crystal, method, remark, standard deviation over sites beside voids of the effective correlation energy U [eV]
an interstitial O2 molecule in amorphous In-Ga-Zn oxide (In:Ga:Zn = 5:1:3), DD-PBE0, "a learned potential made the glass; not checked against measurements, and a related check on crystals missed; the sites that gave a value needn't be typical", 0.24